Calculated properties

When Zn_3 cluster on uncovered β-Mo2N(001) (lowest-energy flat-lying configuration) is calculated with PBEsol, the minimum Zn-Zn interatomic distance in the cluster is 2.75 Å, the shortest adsorbate–N(surface) distance is 2.08 Å, the cluster charge by Bader (QTAIM) partitioning is -0.17 e, the sum of the Hirshfeld spin moments of the cluster atoms is 0.0 μB and the metal–support adhesion energy of the whole cluster, with the free cluster held in its adsorbed shape (positive if bound) is 4.86 eV. When gold diffusing by the vacancy mechanism in CZr (Fm-3m) (substituting for Zr, as a complex with a vacant Zr site) is calculated with optB86b-vdW on r2SCAN geometries (remark: not checked against measurements), the Eb(solute–vacancy), with Eb > 0 for attraction is 3.44 eV. We ran HSE06 ΔSCF on an O atom (bonded to 2 Si at 1.64 Å with an angle of 166°; 2.2 Å from the defect's centre; 0.4 Å into the amorphous Si4O5N2 from the interface) at an N vacancy (charge 0; spin moment 1 μB; 0.4 Å into the amorphous Si4O5N2 from the interface) in a stack of Si4O5N2-covered Si(001) (remark: atoms' shifts narrowly missed their lab check; one small model of the interface; the mean of any spin-split line) and found that its XPS binding-energy shift of O 1s from the same atom's defect-free value is -0.06 eV. When the deprotonation of [Ce(C2H7O7P2)(H2O)6]²⁺ in water to give [Ce(C2H6O7P2)(H2O)6]⁺ and H⁺ (ligand, in any protonation state: 1-hydroxyethane-1,1-diphosphonate) is calculated with ωB97M-V/SMD//B3LYP-D4 with no outer waters and a literature proton hydration energy (remark: this method missed its lab check; the method's mean absolute error on like measurements is 4.1 log units), the pKa (25 °C) is -2.7 and the standard Gibbs free energy of reaction at 25 °C is -15.7 kJ mol⁻¹. We ran PBE0-D3(BJ)/SMD//B3LYP-D4 on the rupture of the Si–N linkage of Si(NH2)3–N(SiH3)2 (a molecular model of silicon nitride) by H3PO4 and H3O⁺ acting together in water (3 extra explicit H2O, [preassociated etchant] = 1 M, associative mechanism) (remark: this method missed its lab check) and found that its Gibbs free energy change from the isolated reactants to the fifth transition state, which involves 3 hydrogen transfers, at 25 °C is -84.3 kJ mol⁻¹. When polar o-ZrO2 with 12.5% of the cations replaced by La and 3.12% of the O sites left vacant as compensation (coherent with the (001) plane of the polar phase at +2% biaxial strain, in its own most stable orientation, one SQS supercell (Zr28La4O62)) is calculated with LDA (remark: not checked against measurements; the polar phase is strongly distorted; the best-oriented polar phase is strongly distorted), the energy referenced to the polar Pca21 film is -14.9 meV per formula unit. When the ligand transfer F* + TiCl4 → Cl* + TiFCl3, which hands Cl to a top La atom (originally bonded to 9 F; already with 1 Cl in place of as many F) on (0001) facet of LaF3 (simulation cell with a 1.33 nm² cross-section parallel to the surface) is calculated with r2SCAN+rVV10 (remark: other bonds change too), the ΔZPE of activation from the adsorbed state is 0.00 eV, the zero-point energy correction to the transition-state energy, relative to the separated reactants is 0.03 eV, the zero-point energy change upon adsorption prior to reaction is 0.03 eV and the change in zero-point energy from the separated reactants to the separated products is 0.01 eV. We ran RPBE at r2SCAN's lattice on N on O's site next to Sc on Hf's site in HfO2 (Pca21) (charge 0, at a 3-fold site of O, C1 symmetry, local vibrational mode: the only one, mainly a stretch of O-N) (remark: its lab check passed, but had no case like this; may lie within the host's longitudinal optical band) and found that its harmonic vibrational wavenumber is 784 cm⁻¹. When a Zn atom (bonded to 4 O; 3.82 Å from the defect) at interstitial H (charge -1; as H on metal; nearest metals Zn at 1.7 Å, In at 1.9 Å, In at 2.3 Å, In at 3.1 Å and In at 3.4 Å) in a-InZnO (In:Zn = 5:1) is calculated with HSE06 on r2SCAN geometries (remark: such values missed their lab check; a learned potential made the glass; usually not the lowest form at this charge), the zinc-67 quadrupolar coupling C_Q is 21.2 MHz. When an O atom (bonded to C, and to In of the surface; accepting an H bond from O) of intact adsorbed hexafluoroacetylacetone (enol) on bare InP (110) substrate (θ = 0.68 nm⁻²) is calculated with PBEsol ΔSCF on r2SCAN+rVV10 geometries (remark: its lab check passed, but had no case like this), the BE(O 1s) relative to E_vac of the surface prior to adsorption (single-line experimental calibration) is 536.14 eV. We ran HSE06 on Ag on Sn's site in rutile SnO2 (P42/mnm) (charge -1, spin 1, about D2h symmetry, nucleus: Sn with 6 O at 2.02 to 2.08 Å, 3.72 Å from the atom with the most spin, mean of 4 alike) (remark: the isotropic part lacks core polarization) and found that its A(¹¹⁹Sn) principal value (smallest in magnitude) is -1.55 MHz, its intermediate-magnitude principal value of the ¹¹⁹Sn hyperfine tensor is -1.64 MHz and its tin-119 hyperfine tensor eigenvalue with the largest absolute value is -9.91 MHz. When Ru(CO)4 adsorbed on Al-terminated RuAl(100) precovered with 7.4 CO per nm² (1.07 nm² cell) is calculated with rev-vdW-DF2 (remark: a rough estimate, and no saddle), the penetration barrier through the adlayer, relative to the gas-phase molecule is 0.23 eV. When the activated complex for oxygen diffusion into the (110) face of NiAl terminated by aluminum and nickel (most weakly bound O adatom at a coverage of 5.7 atoms/nm² (4 per cell), the rest remaining adsorbed, between its most stable surface site and its most stable subsurface site within 2.15 Å of the surface) is calculated with rev-vdW-DF2 (remark: the saddle leads to a state with another adatom moved), the lower transverse-mode frequency of oxygen in the rigid-lattice approximation is 431 cm⁻¹ and the higher frequency of the two O modes orthogonal to the reaction coordinate in a rigid host is 641 cm⁻¹. When substitutional indium paired with the chromium interstitial (In_Si–Cr_i) in diamond cubic Si (Fd-3m) (μ_tot(q = +1) = 4 μB, μ_tot(q = 0) = 5 μB) is calculated with r2SCAN + one-dimensional multiphonon theory with HSE06 coupling (remark: from an extrapolated curve; other routes probably dominate; such values missed their lab check badly, and real capture can be far faster), the direct multiphonon hole capture cross-section at room temperature, charge state 0 is 7.1e-16 cm². We ran r2SCAN+rVV10 on Hf(NMe2)4 adsorbed on graphite(0001) (coverage 0.77 per nm², intact) and found that its sum of the net atomic Bader charges over the adsorbate is 0.01 e and its adsorbate-induced work-function shift, Δφ is -0.03 eV. When the reactant complex of the gas-phase protolysis MoH2Cp2 + CH3CH2OH → MoH(CH3CH2O)Cp2 + H2 (multiplicity: singlet) is calculated with ωB97X-D3(BJ), the Mo–H separation for the bond that undergoes scission in the reaction is 1.68 Å, the Mo-H MBO (bond broken on reaction) is 0.82, the H–O separation for the bond that undergoes scission in the reaction is 0.97 Å, the H-O MBO (bond broken on reaction) is 0.93, the distance between the Mo and O atoms that become bonded in the reaction is 3.68 Å and the Mayer bond order (MBO) of the Mo–O bond created during the reaction is 0.00. We ran r2SCAN+rVV10 on the band of the Ga-O stretch of OH bonded to Ga (the higher in wavenumber of 2 such; one mode per cell) at the reacting site after the step O-ZrCl3* + H2O → O-ZrCl2(OH)* + HCl (earlier: ZrCl4 binds at O-H and loses Cl as HCl) on a-InGaZnO4 with 6.9 surface OH sites per nm² (cell covering 1.2 square nanometres) (remark: not checked against measurements; one small patch, and a learned potential made the glass; other bonds also changed, which the equation doesn't show; the product may have lower forms) and found that its infrared intensity I⊥ (per cell, field perpendicular to the surface plane) is 0.3 km/mol. When a Si atom (bonded to 4 O at 1.61 to 1.63 Å; 3.0 Å from the defect's centre; 1.1 Å into the amorphous SiO2 from the SiO2/HfO2 interface nearest the channel's upper face) at an O vacancy (charge 0; 0.9 Å into the amorphous SiO2 from the SiO2/HfO2 interface nearest the channel's upper face) in a stack of HfO2 on Si(001) with an interfacial SiO2 layer is calculated with HSE06 ΔSCF (remark: atoms' shifts narrowly missed their lab check; one small model of the interface; includes a wider rearrangement of the stack; its carriers may lie in a trap of the stack's own; atoms move off their sites; a lower structure may be missing; the frozen core made Si's shifts 12% too large in test molecules; includes this model's interface dipole; not converged with the cell's size), the Si 2p core-level binding-energy shift ΔEB from the average peak position inside the pristine silicon is 3.68 eV. We ran r2SCAN on an In atom (bonded to 5 O at 2.05 to 2.19 Å) in amorphous In-Ga oxide (In:Ga = 1:5) (defect-free, quenched sample 5) (remark: such values missed their lab check, which had only other elements; a learned potential made the glass) and found that its ¹¹⁵In quadrupole coupling C_Q (eQV_zz/h) is 137 MHz and its η (EFG) is 0.70. We ran HSE06 on HSE06+D3(BJ) geometries on an O atom (bonded to 4 Hf at 2.05 to 2.76 Å; 4.0 Å from the defect's centre; 3.9 Å into the amorphous HfO2 from the other interface) at interstitial H (charge -1; 6.6 Å into the amorphous HfO2 from the interface) in a stack of 1L WSe2 covered by amorphous HfO2 (remark: one small model of the interface; includes a wider rearrangement of the stack) and found that its net charge on O from ground-state IAO population analysis is -0.77 e. We ran ωB97M-V/SMD//B3LYP-D4 on the aqueous oxidation of the In-P bond of In(OH)2(H2O)-PH2 (a cluster model of InP) by H2O2 (4 further explicit waters, etchant at 1 mol/L, multistep oxidation) (remark: this method missed its lab check; B3LYP-D4 and ωB97M-V disagree, so the saddle may be misplaced; probably too high, as this functional overestimates saddles with a long O-O bond; the metal has fewer neighbors than in many solids, so may react far more easily than its film; the metal may hold too few waters; ωB97M-V's barriers on metals are below measured ones) and found that its gas-phase electronic contribution to ΔG‡ at 25 °C is 162.8 kJ mol⁻¹, its solvation contribution to the Gibbs free energy of activation (implicit solvent, 25 °C) is -24.8 kJ mol⁻¹, its ΔZPE term of the free-energy barrier ΔG‡ at 25 °C is -14.9 kJ mol⁻¹, its ΔH_therm contribution to ΔG‡(25 °C) is 4.2 kJ mol⁻¹ and its entropic barrier −TΔS‡ at 25 °C is -9.6 kJ mol⁻¹. When an O atom (neighbours Ga at 1.93 Å (which has 3 O), Zn at 1.96 Å (4 O), In at 2.13 Å (5 O), Zn at 2.25 Å (5 O); 3.06 Å from the defect) at an O vacancy (charge 0; the missing O was bonded to 2 Ga and 1 Zn; nearest metals Ga at 1.5 Å, Ga at 1.7 Å, Zn at 2.0 Å, Zn at 3.5 Å and Ga at 3.6 Å) in amorphous In-Ga-Zn oxide (In:Ga:Zn = 1:1:2) is calculated with r2SCAN with a full core hole (remark: such values missed their lab check; a learned potential made the glass), the E_onset(with defect) − E_onset(without defect) for the same atom's O K-edge absorption is -0.59 eV and the centre-of-gravity shift of the O K-edge absorption spectrum with respect to the same atom in the defect-free cell is 0.09 eV. We ran r2SCAN on an In atom (bonded to 6 O; 2.63 Å from the defect) at interstitial H (charge -1; as a hydroxyl; nearest metals Ga at 2.4 Å, In at 2.6 Å, In at 2.7 Å, In at 2.8 Å and In at 2.9 Å) in a-InGaO (In:Ga = 3:1) (remark: not checked against measurements; a learned potential made the glass; metals trap two of the electrons, and in HSE06 such forms are almost never as stable as charge +1; includes a lasting rearrangement of the glass; without the cell's charged background, about 0.2 eV higher per unit of positive charge; with the core hole its sign may differ) and found that its ΔEB(In 1s, initial state) with respect to the pristine-film In average is -0.05 eV and its ΔEB(In 1s, initial state) with respect to the same site in the defect-free cell is 0.12 eV. We ran BEEF-vdW on rev-vdW-DF2 geometries on an ordered monolayer of the sulfonic acid C12H26O3S (R-SO3H → RSO3* + H*, R = dodecyl, H* on a surface anion) on bare hex-La2O3(0001) (coverage 2.99 molecules nm⁻², 2 per surface cell) (remark: this kind of calculation missed its lab check; such changes were mostly too negative; includes a rearrangement of the surface) and found that its work function shift ΔΦ on coating (vacuum-level step, excluding band bending) is -0.58 eV. When gaseous BCl2(NH3) (name: amminedichloroboron) is calculated with G0W0@ωB97X-D3(BJ)//ωB97X-D3(BJ) (remark: not checked against measurements), the IE of occupied level 7, numbered from the top with degenerate levels merged is 13.3 eV, the IE of occupied level 8, numbered from the top with degenerate levels merged is 14.5 eV, the IE of occupied level 9, numbered from the top with degenerate levels merged is 18.0 eV, the IE of occupied level 10, numbered from the top with degenerate levels merged is 19.7 eV, the IE of occupied level 11, numbered from the top with degenerate levels merged is 24.3 eV and the IE of occupied level 12, numbered from the top with degenerate levels merged is 25.1 eV. When the reaction Ti(CH3)Cl2* → TiCl2* + CH3* on N/Ti-terminated TiN(100) is calculated with RPBE//rev-vdW-DF2 (remark: this method puts whole depositions too far uphill), the reaction energy with each species adsorbed separately is 0.51 eV. We ran r2SCAN on a Zn atom (bonded to 4 O; 2.29 Å from the defect) at an O vacancy with two H 4.1 and 4.2 Å away (charge 0; as two H on metals; the missing O was bonded to 4 In; the metals nearest to the vacant site are In at 2.3 Å, In at 2.6 Å, In at 2.6 Å, In at 2.8 Å and Zn at 3.0 Å) in a-InZnO (In:Zn = 1:2) (remark: not checked against measurements; a learned potential made the glass; with the core hole its sign may differ) and found that its ΔEB(Zn 1s, initial state) with respect to the pristine-film Zn average is 0.52 eV and its ΔEB(Zn 1s, initial state) with respect to the same site in the defect-free cell is 0.04 eV. When a Si vacancy near the interface of nitrided SiO2 on Si0.75Ge0.25(110) strained to Si (8.5 Å from interface 1 on the Si0.75Ge0.25 side, at a site with 3 Ge and 1 Si nearest neighbours) is calculated with HSE06 (remark: one site in one model; one charge is only metastable; this method missed its lab check), the ET,vert(+1→0) − EV(Si0.75Ge0.25) is 0.16 eV, the relaxation energy after the vertical transition from charge +1 to 0 is 0.29 eV, the ET,vert(0→+1) − EV(Si0.75Ge0.25) is -0.38 eV, the relaxation energy after the vertical transition from charge 0 to +1 is 0.25 eV and the offset ΔQ of the potential energy minima in the configuration coordinate diagram, +1/0 is 9.3 amu^½ Å. We ran r2SCAN on r2SCAN+rVV10 geometries on an O atom (bonded to H and C, and to 2 Mo of the surface) of intact adsorbed tBuOH on Mo(110) (clean surface) (θ = 0.89 nm⁻²) and found that its ground-state QTAIM charge of O is -1.25 e, its final-state Bader charge of O, including the core-hole charge is -0.93 e and its core-hole-induced increase in the adsorbate's Bader electron count (overestimates CT) is 0.55. We ran HSE06 + a hydrogenic model with r2SCAN's band mass on the lithium interstitial (Li_i) in zinc-blende AlP (remark: a lower state may be missing; this method missed its lab check) and found that its (+1/0) defect level above the top of the valence band is 2.23 eV and its donor ionization energy (+1/0) is 0.05 eV. We ran ωB97M-V/SMD//B3LYP-D4 on the first transition state in the aqueous cleavage of the Si-O bond of Si(CH2Cl)(CH3)2-OSiH3 (a cluster model of a silylated oxide or low-k film) by HF2⁻ (3 further explicit waters, etchant at 1 mol/L, associative path; at this point: Si-F forms and 2 H transfers) and found that its Wiberg bond index of the Si–O bond to the leaving group is 0.59, its IAO charge on the central Si atom is 1.54 e, its intrinsic atomic orbital (IAO) charge of the departing oxygen is -1.01 e and its Wiberg bond index of the forming Si–F bond is 0.17. We ran ωB97M-V/SMD//B3LYP-D4 on the intermediate in the aqueous oxidation of the Si-H bond of Si-H on the dimer of a nine-atom cage cut from Si(100) and capped with H (a cluster model of silicon) by H2O2 with F⁻ (3 further explicit waters, etchant at 1 mol/L, its parts already together, multistep oxidation; at this point: adduct) and found that its Wiberg bond index of the Si–H bond to the leaving group is 0.89, its IAO charge on the central Si atom is 0.39 e, its intrinsic atomic orbital (IAO) charge of the departing hydrogen is -0.15 e and its Wiberg bond order (WBO) of the new silicon–oxygen bond is 0.36.